Computed values

DFT-r2SCAN gives tetragonal Ru5NbGe4 (P4/mmm, no. 123) an energy of formation of -0.24 eV per atom. DFT-HSE06 predicts that monoclinic Pb3Y4Si5 (C2, no. 5) has a volume of 24.1 Å³ per atom. DFT-r2SCAN gives monoclinic Cu5Cr (Cm, no. 8) a density of states within about 0.4 eV of the Fermi level of 0.355 states/eV per atom and a largest spin moment on one atom of 3.406 μB. MACE-MPA-0 (machine-learned potential) gives orthorhombic ordered SrSn0.75Si0.25 (Pmm2, no. 25) (-3% strain applied along the [001] axis) an energy relative to the unstrained cell of 6.380 meV/atom and a uniaxial stress, positive in tension of -2.090 GPa. RPA@r2SCAN gives hexagonal GaPtMg (P-6m2, no. 187) an energy of formation of -0.66 eV per atom. DFT-r2SCAN predicts that trigonal Mo3S2Te4 (P3m1, no. 156) has a calculated band gap of 0.00 eV. SevenNet-l3i5 (machine-learned potential) gives cubic CO2 (Fm-3m, no. 225) an energy relative to the Cc structure of 2866 meV/atom. DFT-r2SCAN predicts that antiperovskite Sr3GeO (Pnma, no. 62) (-1.2% strain applied along the [010] axis) has a calculated band gap of 0.62 eV. LDA (VWN) gives TiSi (P213) (on the lattice of MnSi) a density of states within about 0.2 eV of the Fermi level of 0.739 states/eV per atom. DFT-r2SCAN gives Ti3Nb3Ir2 (Pmm2) a lattice constant c of 5.049 Å, a density of 10.28 g/cm³ and a mean distance to the nearest neighbour of 2.602 Å. DFT-PBEsol predicts that orthorhombic Al4Ni2TaTi (Pmm2, no. 25) has a volume of 14.2 Å³ per atom. LDA+U predicts that LiLa2FeO6 (R-3) (+1.5% uniaxial strain along [0001], other dimensions held) (remark: not the ground state) has a calculated band gap of 1.21 eV. vdW-DF-cx gives tetragonal AlZn2AgTe4 (I-42m, no. 121) a mean electron mass of 0.09 electron masses. HSE06+D3 predicts that β-oxygen (O) (remark: doubtful: the pseudopotential, basis or grid may have caused an error) has a lattice constant a of 3.431 Å, a lattice constant c of 11.25 Å and a density of 1.390 g/cm³. Measurements on it find a = 3.307, c = 11.256 Å (β, 38 K) and a density of 1.495 g/cm³ (β, crystallographic). PET-OMat-S (machine-learned potential) gives tetragonal Sn5RhU (P4/mmm, no. 123) a bulk modulus of 69 GPa. DFT-r2SCAN predicts that orthorhombic Ir4Nb3HfCa2 (C222, no. 21) (pressure: 2 GPa) has a longest distance from Hf to its first shell of neighbours of 2.637 Å and a change in volume of -1.264 %.